Task: estimate the GW (G0W0 from PBE) result for delafossite CuAlO2 (space group R-3m).
Answer: calculated minimum direct band gap 3.522 eV